{"formula": "HfO2", "case": "primary O recoil, baddeleyite-type monoclinic phase with a < b < c and β = 99°, 192-atom cell, T = 0 K, primary knock-on atom bonded to 3 Hf, launched ~3° off [100] and 34° from head-on with a bonded neighbour, aimed to miss the O atom 2.8 Å ahead by 1.1 Å", "xc": "r²SCAN molecular dynamics", "greatest kinetic energy of any other atom (after a recoil of 29.7 eV) [eV]": 5.2}
{"formula": "a-GaZnO (Ga:Zn = 1:1)", "case": "O atom (neighbours Ga at 1.91 Å (which has 4 O), Ga at 1.92 Å (4 O), Ga at 1.98 Å (4 O); 2.19 Å from the defect) at an O vacancy (charge +2; the missing O was bonded to 3 Ga; nearest metals Ga at 1.8 Å, Ga at 1.8 Å, Ga at 2.3 Å, Zn at 3.3 Å and Zn at 3.4 Å)", "xc": "DFT-r2SCAN", "remark": "such values missed their lab check; a learned potential made the glass; includes a lasting rearrangement of the glass", "quadrupole coupling C_Q of ¹⁷O [MHz]": 6.02, "field-gradient asymmetry η": 0.49}
{"formula": "TiSi2", "sg": "Fddd, orthorhombic", "case": "freestanding nanowire (growth direction [100], diameter 2.03 nm), bulk lattice parameters ordered a < b < c, periodic unit Ti37Si74 with 111 atoms", "xc": "PBEsol on rescaled r²SCAN geometries", "remark": "not checked against measurements", "excess energy over the bulk crystal (0 K) [eV/atom]": 0.373, "excess energy per nominal surface area (0 K) [J/m²]": 2.19}
{"formula": "Al3Pt2", "sg": "P-3m1, trigonal", "case": "freestanding nanowire (growth direction [0001], diameter 0.62 nm), modeled as a periodic Al6Pt4 cell of 10 atoms", "xc": "DFT-r2SCAN", "mean change in bond length on relaxing from the ideal cut [%]": -1.3, "largest distance between nuclei across the wire [Å]": 4.8}
{"formula": "β-Si3N4", "sg": "P63/m, hexagonal", "case": "defect pair of Si-site P and the N vacancy, N sublattice position coordinated by 3 Si atoms, mean separation 1.74 Å, total spin magnetization 0 μB (charge state -2), 1 μB (charge state -3)", "xc": "r²SCAN + one-dimensional multiphonon theory with HSE06 coupling", "remark": "it has rearranged away from the named sites; the repulsion is overstated; such values missed their lab check badly, and real capture can be far faster", "direct multiphonon capture cross-section at 300 K (electron capture at charge -2) [cm²]": 4.3e-20}
{"formula": "Si-Ge bond breaking by H2O, with assistance from NH3, in the water-solvated SiH(GeH3)2-GeH3 cluster model of SiGe", "case": "plus 3 explicit H2O, etchant conc. 1 M, proceeding associatively on a path other than the lowest found", "xc": "LC-ωPBE-D3(BJ)/SMD//B3LYP-D4", "remark": "this method missed its lab check; rough, as a constrained structure stands in for a saddle; a structure keeps a stray imaginary mode; ωB97M-V's barriers for Ge and SiGe are far above those from measured etch rates", "Gibbs energy barrier at 25 °C (largest rise from the reactants or any minimum reached first) [kJ/mol]": 98.5}
{"formula": "the reaction WOCl4* → WOCl3* + Cl* on Si-terminated tetragonal WSi2(112) precovered with 7.2 H per nm²", "case": "1.24 nm² cell", "xc": "optB88-vdW//rev-vdW-DF2", "remark": "the same calculation in rev-vdW-DF2 missed its lab check on clean surfaces' barriers; the layer rearranges into a higher form than its reference, and a lower one may exist; the clean surface was searched harder than the layer; DFT didn't follow the whole path; the clean surface's value is doubtful; it binds differently on the clean surface", "energy of the transition state less that on the clean surface, both relative to the gas [eV]": 1.20}
{"formula": "amorphous 3:2:1 indium-gallium-zinc oxide", "case": "O atom (neighbours In at 2.04 Å (which has 5 O), In at 2.07 Å (4 O), In at 2.25 Å (4 O); 3.54 Å from the defect) at an O vacancy (charge 0; the missing O was bonded to 2 In and 1 Ga; nearest metals In at 1.8 Å, In at 2.3 Å, Ga at 2.6 Å, Ga at 3.0 Å and Ga at 3.3 Å), smeared by 1 eV, energy axis anchored to the peak position measured for ZnO", "xc": "r²SCAN with a full core hole", "remark": "such values missed their lab check; a learned potential made the glass; it may ionize in a larger cell", "onset of the O K-edge absorption (where the cross-section reaches 0.25 Mb) [eV]": 530.49, "centroid of the O K-edge absorption (over 528 to 548 eV) [eV]": 538.16, "peak energy of the O K-edge absorption (1st of 4 peaks) [eV]": 532.0, "peak energy of the O K-edge absorption (2nd of 4 peaks) [eV]": 536.8, "peak energy of the O K-edge absorption (3rd of 4 peaks) [eV]": 544.2, "peak energy of the O K-edge absorption (4th of 4 peaks) [eV]": 546.8}
{"formula": "TS3 (Ge(OH)3-OGe(OH)3 + HF, Ge–O cleavage path, GeO2 cluster model, aq.)", "case": "2 further explicit waters, etchant at 1 mol/L, associative path; at this point: Ge-O breaks", "xc": "ωB97M-V/SMD//B3LYP-D4", "remark": "the vibrations don't confirm a saddle", "Ge-O Wiberg bond order (bond to the leaving group)": 0.16, "intrinsic atomic orbital charge on the central Ge [e]": 1.82, "intrinsic atomic orbital charge on the leaving O [e]": -0.83}
{"formula": "Al(CH3)2/Cl-covered γ-TiAl(110) (Al-terminated, 8.8 Cl/nm²)", "case": "periodic surface cell of 1.37 square nanometres", "xc": "r²SCAN+rVV10//rev-vdW-DF2", "remark": "the same calculation in rev-vdW-DF2 missed its lab check on clean surfaces; the surface itself rearranges; the layer rearranges into a lower form than its reference; an adsorbed state may be short-lived; the search may have missed a lower arrangement of the layer; may include a further rebuilding of the surface; the layer is metastable; the slab's lower magnetic state isn't used; it binds differently on the clean surface", "change in adsorption energy from the clean surface (positive if weaker) [eV]": 0.16}
{"formula": "amorphous 1:2:1 indium-gallium-zinc oxide", "case": "O atom (bonded to 1 In, 1 Ga and 2 Zn; 3.94 Å from the defect) at interstitial H (charge -1; as H on metal; nearest metals Ga at 1.6 Å, Ga at 2.7 Å, Zn at 2.7 Å, Zn at 3.0 Å and Zn at 3.3 Å)", "xc": "DFT-r2SCAN", "remark": "such values missed their lab check; a learned potential made the glass; usually not the lowest form at this charge", "quadrupole coupling C_Q of ¹⁷O [MHz]": -2.90, "field-gradient asymmetry η": 0.89}
{"formula": "Si on C's site near the interface of SiO2 on 4H-SiC(11-20)", "case": "0.5 Å into the 4H-SiC from interface 1, at a site bonded to 4 Si", "xc": "DFT-HSE06", "remark": "one site in one model; includes a wider rearrangement of the stack; involves a charge that breaks a bond of the interface's own; this method missed its lab check", "transition level above valence band of 4H-SiC (0/-2) [eV]": 2.93, "transition level below conduction band of 4H-SiC (0/-2) [eV]": 0.20, "transition level above valence band of amorphous SiO2 (0/-2) [eV]": 5.34, "transition level below conduction band of amorphous SiO2 (0/-2) [eV]": 2.13}
{"formula": "perovskite CaTiO3 with 2 K at Ca sites and 2 Nb at Ti sites among 8 formula units", "case": "one SQS realization, σ = 0, space group Cc", "xc": "r²SCAN+rVV10", "remark": "not checked against measurements", "mean bond length of K [Å]": 2.768, "shortest bond of K [Å]": 2.550, "effective coordination number of K": 10.6, "largest displacement of K from its ideal site [Å]": 0.07, "mean bond length of Ca [Å]": 2.487, "shortest bond of Ca [Å]": 2.323}
{"formula": "a parallel bilayer of GaSe in AbbA BccB stacking", "case": "at +4% biaxial strain, sites lettered from the bottom, anions in capitals", "xc": "rev-vdW-DF2", "remark": "not checked against measurements", "valence band maximum relative to the vacuum above [eV]": -5.575, "conduction band minimum relative to the vacuum above [eV]": -4.976}
{"formula": "NiSi2", "sg": "Fm-3m, cubic", "case": "Rh diffusion via vacancies, substitutional on the Si site, paired with V_Si", "xc": "PBEsol on r²SCAN geometries", "remark": "the same calculation in r2SCAN missed its lab check; a lower, disordered structure isn't counted; may not be converged with the cell's size; an upper bound", "activation energy of diffusion at a fixed vacancy concentration [eV]": 1.90}
{"formula": "reaction Al(N(CH3)2)2(dmap)* → Al(N(CH3)2)2* + dmap* on Al/Cu-terminated η2-CuAl(001) (axes b < c < a)", "case": "dmap: 1-dimethylamino-2-propoxide", "xc": "RPBE//rev-vdW-DF2", "remark": "the barrier may be too low, as DFT didn't follow the whole path", "activation barrier from the adsorbed reactant [eV]": 0.53, "energy of the transition state relative to the gas-phase reactant [eV]": -0.38}